Within PBEsol, Ca2Pt4AgSb3 (P-4m2) (remark: doubtful) is found to have a density of states within about 0.2 eV of the Fermi level of 0.419 states/eV per atom.

Hf5Pt3 (#115) was studied in MS-B86bl, where its density of states within about 0.2 eV of the Fermi level equals 0.680 states/eV per atom.

Ca8Pt (#225) was studied in SG4 (remark: doubtful), where its density of states within about 0.2 eV of the Fermi level equals 0.957 states/eV per atom.

LaPtAl (#12) was studied in HSE06, where its density of states within about 0.2 eV of the Fermi level equals 0.406 states/eV per atom.

sudovikovite (PtSe2) (+0.5% uniaxial strain along [11-20]) was studied in r2SCAN+D3(BJ), where its density of states within about 0.2 eV of the Fermi level equals 0.166 states/eV per atom, its mean Fermi velocity equals 3.480 10⁵ m/s, its energy relative to the unstrained cell equals 0.249 meV/atom and its uniaxial stress, positive in tension equals 0.622 GPa.

Within r2SCAN, PbHg2SeTe2 (#139) is found to have a density of states within about 0.2 eV of the Fermi level of 0.409 states/eV per atom.

Within r2SCAN, Zr3RhFe2Al3 (P-62m) is found to have a density of states within about 0.2 eV of the Fermi level of 0.721 states/eV per atom, a shear modulus (Hill average) of 58.01 GPa, a Young's modulus (Hill average) of 154.5 GPa, an elastic constant C11 of 224.9 GPa, an elastic constant C12 of 104.2 GPa and an elastic constant C13 of 135.1 GPa.

Within HSE12s, MnPdP (#189) (remark: not the ground state) is found to have a density of states within about 0.2 eV of the Fermi level of 0.254 states/eV per atom, a spin polarisation near the Fermi level of 62.45 % and a largest spin moment on one atom of 4.484 μB.

Within r2SCAN, Fe6O (#162) is found to have a density of states within about 0.2 eV of the Fermi level of 0.680 states/eV per atom, a spin polarisation near the Fermi level of -72.19 % and a largest spin moment on one atom of 2.931 μB.

Within optB88-vdW, TiSi3NbC5 (#156) (+1% uniaxial strain along [0001], other dimensions held) is found to have a density of states within about 0.2 eV of the Fermi level of 0.310 states/eV per atom.

Within LDA, VS (#62) (-2.4% biaxial strain in the (010) plane) is found to have a density of states within about 0.2 eV of the Fermi level of 0.894 states/eV per atom.

Within PBEsol, MoRuCo (#194) (+2.25% uniaxial strain along [1-100]) is found to have a density of states within about 0.2 eV of the Fermi level of 0.673 states/eV per atom, an energy relative to the unstrained cell of 7.886 meV/atom and a uniaxial stress, positive in tension of 8.734 GPa.

Cr4Mo3 (#12) (+2.25% biaxial strain in the (001) plane) was studied in MS2, where its density of states within about 0.2 eV of the Fermi level equals 0.702 states/eV per atom, its energy relative to the unstrained cell equals 19.13 meV/atom and its mean in-plane stress, positive in tension equals 10.12 GPa.

Within rSCAN, SrAuBi (#187) is found to have a density of states within about 0.2 eV of the Fermi level of 0.225 states/eV per atom and a mean Fermi velocity of 3.923 10⁵ m/s.

TaPd (#123) was studied in LDA+SOC, where its density of states within about 0.2 eV of the Fermi level equals 0.767 states/eV per atom.

Pd2CuIn (P4/mmm) (+1% biaxial strain in the (110) plane) was studied in HSE06, where its density of states within about 0.2 eV of the Fermi level equals 0.167 states/eV per atom.

Within HSE06, LiCoN (#31) (+3% biaxial strain in the (010) plane) is found to have a density of states within about 0.2 eV of the Fermi level of 0.307 states/eV per atom.

Within LDA, La4PTe2Se (P2/m) (on the lattice of La4PTe2S) is found to have a density of states within about 0.2 eV of the Fermi level of 0.481 states/eV per atom.

Fe4Cd3Ge (#123) was studied in PBEsol+SOC, where its density of states within about 0.2 eV of the Fermi level equals 0.922 states/eV per atom, its largest spin moment on one atom equals 2.569 μB and its largest orbital moment on one atom, in size equals 0.082 μB.

TiNi6P (#123) was studied in SG4, where its density of states within about 0.2 eV of the Fermi level equals 0.540 states/eV per atom.

Cr6AlP (#200) was studied in vdW-DF-cx, where its density of states within about 0.2 eV of the Fermi level equals 0.655 states/eV per atom.

BaCaMn4As4 (#6) was studied in WC, where its density of states within about 0.2 eV of the Fermi level equals 0.682 states/eV per atom and its largest spin moment on one atom equals 2.966 μB.

Within HLE17, Ag2CuAl4 (R-3m) is found to have a density of states within about 0.2 eV of the Fermi level of 0.306 states/eV per atom.

Within PBEsol, Sn2C7Si (#8) is found to have a density of states within about 0.2 eV of the Fermi level of 0.058 states/eV per atom.

MoAlO2 (#166) (at 16 GPa) was studied in rSCAN, where its density of states within about 0.2 eV of the Fermi level equals 0.231 states/eV per atom and its mean Fermi velocity equals 7.062 10⁵ m/s.

HfZrCo2Pt2Zn2 (P-4m2) (on the lattice of HfZrCo2Ni2Zn2) was studied in PBEsol, where its density of states within about 0.2 eV of the Fermi level equals 0.672 states/eV per atom, its spin polarisation near the Fermi level equals -3.88 % and its largest spin moment on one atom equals 0.276 μB.

Within r2SCAN, Y4CdAuZn2 (#25) (+0.75% biaxial strain in the (100) plane) is found to have a density of states within about 0.2 eV of the Fermi level of 0.732 states/eV per atom, an energy relative to the unstrained cell of 0.781 meV/atom and a mean in-plane stress, positive in tension of 0.712 GPa.

MgTaRh2 (#225) was studied in r2SCAN-L, where its density of states within about 0.2 eV of the Fermi level equals 0.771 states/eV per atom and its mean Fermi velocity equals 3.085 10⁵ m/s.

Within BLYP, Ca2Al3Ga5 (Amm2) is found to have a density of states within about 0.2 eV of the Fermi level of 0.231 states/eV per atom.

Co5Pd3 (#25) was studied in PBEsol, where its density of states within about 0.2 eV of the Fermi level equals 1.045 states/eV per atom, its spin polarisation near the Fermi level equals -73.05 % and its largest spin moment on one atom equals 1.845 μB.

NiAuAgIn2 (#156) (-2% uniaxial strain along [11-20]) was studied in r2SCAN, where its density of states within about 0.2 eV of the Fermi level equals 0.454 states/eV per atom, its energy relative to the unstrained cell equals 0.737 meV/atom and its uniaxial stress, positive in tension equals -0.354 GPa.

Within r2SCAN, α′-Ag3In (+1.2% uniaxial strain along [111]) is found to have a density of states within about 0.2 eV of the Fermi level of 0.286 states/eV per atom, a mean Fermi velocity of 12.98 10⁵ m/s, an energy relative to the unstrained cell of 0.914 meV/atom and a uniaxial stress, positive in tension of 1.283 GPa.